Mn2Co2C (P4/mmm) by DFT (r2SCAN) => formation energy from the elements 0.0 eV per atom
Cs2NaCrF6 (R-3m) by r2SCAN+U => formation energy from the elements -3.1 eV per atom
MnAlF5 (C2/c) by r2SCAN+U => formation energy from the elements -3.5 eV per atom
tetragonal Fe8H (I-4m2) by DFT (r2SCAN) => formation energy from the elements 0.0 eV per atom
CaBe2N2 (I4/mcm) by HSEsol => formation energy from the elements -1.2 eV per atom
RbLi4F5 (Cmmm) by r2SCAN0 => formation energy from the elements -3.1 eV per atom
orthorhombic ordered RaI0.5Br1.5 (Pmn21) by r2SCAN+rVV10 => formation energy from the elements -2.4 eV per atom
hexagonal Ba2FeReO6 (P-6m2) by DFT (r2SCAN) => formation energy from the elements -2.3 eV per atom
tetragonal TiReGe (P4/nmm) by DFT (r2SCAN) => formation energy from the elements -0.3 eV per atom
monoclinic Cd3AsI3 (Pm) by DFT (r2SCAN) => formation energy from the elements -0.6 eV per atom
rhombohedral LiMn2AlO6 (R3) by r2SCAN+U => formation energy from the elements -2.3 eV per atom
hexagonal ordered Cs0.5Li0.5NH2 (P6222) by DFT (r2SCAN) => formation energy from the elements -0.5 eV per atom
MoRu5H2 (Cm) by DFT (PBE) => formation energy from the elements 0.0 eV per atom
hexagonal Fe2CuBe3 (P63/mmc) by DFT (r2SCAN) => formation energy from the elements -0.1 eV per atom
monoclinic ThNbSe2Br6 (C2/m) by r2SCAN+D4 => formation energy from the elements -1.4 eV per atom
Co2AlB2 (Cmmm) by DFT (r2SCAN) => formation energy from the elements -0.3 eV per atom